Computed values

Formula  Symmetry  Method  Result  lab value
LiLaMgAlN3  C2/m  HSE06  calculated least direct gap 3.20 eV; density 4.40 g/cm³  -
chalcopyrite InGaAs2  -  HSE06  calculated least direct gap 0.77 eV; calculated band gap with spin-orbit coupling 0.66 eV  Ga0.5In0.5As (alloy, F-43m): band gap 0.81 eV
cesium bismuth oxide (CsBiO3)  Fd-3m  HSE06  calculated least direct gap 0.56 eV  -
V2F9  P21/c  HSE06  calculated least direct gap 4.06 eV  -
cristobalite-type phosphoryl nitride  I2_12_12_1  HSE06  calculated least direct gap 7.25 eV  -
CsAl3Sb2Te2  I-4m2  HSE06  calculated least direct gap 1.85 eV; calculated band gap with spin-orbit coupling 1.62 eV  -
MgBeSi2As4  I-4  HSE06  calculated least direct gap 1.79 eV  -
Be5SeS4  R3m  HSE06+D3  calculated least direct gap 5.36 eV; calculated band gap with spin-orbit coupling 3.58 eV; density 2.93 g/cm³; energy above competing phases 16 meV/atom  -
(CO2)(TeF6)  P-1  r²SCAN+rVV10  calculated least direct gap 4.33 eV  -
cerium thorium oxide (CeThO4)  I4_1/amd  HSE06  calculated least direct gap 3.62 eV; density 8.76 g/cm³; energy above competing phases 10 meV/atom  -
ZnInGa2As3Te  Cmc2_1  HSE06  calculated least direct gap 1.17 eV; calculated band gap with spin-orbit coupling 1.05 eV  -
NaBa5GeBiO2  Pnnm  HSE06  calculated least direct gap 0.24 eV; density 5.60 g/cm³; energy above competing phases 27 meV/atom  -
WMoP2N2  Pmc21  HSE06  calculated least direct gap 1.82 eV; calculated band gap with spin-orbit coupling 1.41 eV; density 8.47 g/cm³; energy above competing phases 43 meV/atom  -
lithium palladium fluoride (LiPdF6)  R-3  HSE06  calculated least direct gap 1.29 eV  -
CuMgTiNbO6  R-3  r²SCAN+U  calculated least direct gap 1.26 eV  -
Sr3IrO6  P21/c  HSE06  calculated least direct gap 2.08 eV  -
InNHCl  P2_1/c  HSE06+D3  calculated least direct gap 3.73 eV; calculated band gap with spin-orbit coupling 3.73 eV; density 4.45 g/cm³; energy above competing phases 15 meV/atom  -
ThTe4  P4/nbm  HSE06  calculated least direct gap 1.36 eV; calculated band gap with spin-orbit coupling 0.91 eV  -
Li2Sr2IF5  P4/nmm  HSE06  calculated least direct gap 5.28 eV  -
Na6Zn3(AsO4)4  I-43d  HSE06  calculated least direct gap 5.00 eV  -
Y2O2(O2)  C2/m  HSE06  calculated least direct gap 5.96 eV; calculated band gap with spin-orbit coupling 5.80 eV  -
monoclinic lithium metatitanate  -  HSE06  calculated least direct gap 4.96 eV  -
K2Sb4O11  C2/m  HSE06  calculated least direct gap 3.93 eV  -
Sr10Sb2Te7  I-4m2  HSE06  calculated least direct gap 1.01 eV  -